an O vacancy in amorphous InGaZnO4, 168-atom sample no. 8 by HSE06 (relaxed in HSE06) + transition-state theory with r²SCAN prefactors (remark: a learned potential made the glass; not checked against measurements; corrected for the glass's own relaxation; a lower path may be missing) → log10 of the defect's diffusivity in cm²/s (charge +2, at 100 °C) -20.5, log10 of the defect's diffusivity in cm²/s (charge +2, at 200 °C) -16.5, log10 of the defect's diffusivity in cm²/s (charge +2, at 300 °C) -14.0, log10 of the defect's diffusivity in cm²/s (charge +2, at 400 °C) -12.1
the aqueous cleavage of the Si-C bond of Si(OH)2-CH2 in the ring Si(OH)2CH2(SiH2CH2) (a cluster model of SiC or SiCO) by acid hydrolysis with H3O⁺, 3 further explicit waters, etchant at 1 mol/L, an alternative to the lowest path found, dissociative path by ωB97M-V/SMD//B3LYP-D4 (remark: this method missed its lab check; rough, as a constrained structure stands in for a saddle; probably too high, as the hydronium must stay beside the bond) → Gibbs energy barrier at 25 °C (largest rise from the reactants or any minimum reached first) 115.7 kJ/mol
m-ZrO2, Mg on the Zr site paired with Ta on the Zr site (MgZr–TaZr), charge 0, spin 1/2, about C1 symmetry, nucleus: Mg with 6 O at 2.08 to 2.24 Å, part of the defect, 2.18 Å from the atom with the most spin by hybrid DFT (HSE06) (remark: this charge is never the stable one; the isotropic part lacks core polarization) → principal ²⁵Mg hyperfine value (smallest in size) 1.60 MHz, principal ²⁵Mg hyperfine value (middle in size) 2.38 MHz, principal ²⁵Mg hyperfine value (largest in size) 2.39 MHz
hydroxylated (101) face of α-cristobalite SiO2 with 4.9 OH nm⁻² present as single silanols, band of the Si-O stretch of OH bonded to Si (mixed with the bend of OH bonded to Si; motion of the slab's own bonds; 6 modes per cell) at the reacting site before the step O-H* + SiMe2(NMe2)2 → O-SiMe(NMe2)2* + CH4, 1.6 nm² surface cell by rev-vdW-DF2 (remark: not checked against measurements) → infrared intensity (per cell, field normal to the surface) 400 km/mol
O vacancy near the interface of Hf0.5Zr0.5O2/SiO2 on the (001) surface of Si, 0.1 Å into the amorphous Hf0.5Zr0.5O2 from interface 2, the first interface of SiO2 with Hf0.5Zr0.5O2, at a site bonded to 1 Si + 2 Zr by TASK (remark: one site in one model; one charge is only metastable; the glass itself may hold the carrier; not converged with the cell's size; the same calculation in HSE06 missed its lab check) → transition level above valence band of Si (0/-1) 1.05 eV
ordered Hf0.5Zr0.5O2 (Cmmm), Re on the Hf site (ReHf) by hybrid DFT (HSE06) → distance from the Re atom to its nearest neighbour, O (charge +3) 1.86 Å, displacement of the Re atom from the lattice site (charge +3) 0.00 Å, distance from the Re atom to its nearest neighbour, O (charge +2) 1.88 Å, displacement of the Re atom from the lattice site (charge +2) 0.00 Å, distance from the Re atom to its nearest neighbour, O (charge +1) 1.95 Å, displacement of the Re atom from the lattice site (charge +1) 0.00 Å
P at the Σ13 (431)[-111] symmetric tilt grain boundary in fcc Cu, substituting for Cu, 3.07 solute atoms per nm² by r²SCAN + Landauer transport (remark: this method missed its lab check on pure metals' clean boundaries; may not be converged) → specific resistance added to the clean boundary's 0.312 fΩ m², specific resistance 0.453 fΩ m², mean electron reflection probability 34.4 %, Landauer conductance per area 0.7580 ×10¹⁵ S/m²
TiN (Fm-3m), free-standing 1.06 nm thick (100) film, 5 atomic layers, with 5.6 H atoms/nm² adsorbed in an ordered layer on the top face, 300 K, current along [001] by PBEsol on rescaled r²SCAN geometries (remark: not checked against measurements) → ballistic conductance per width 14.0 G₀/nm, ballistic conductance per cross-sectional area 1.03 ×10¹⁵ S/m², ratio to the bulk's ballistic conductance per area 0.911, ratio to the bulk's conductivity (at the same constant relaxation time) 0.813, ratio to the clean film's ballistic conductance (along the same crystal direction) 0.864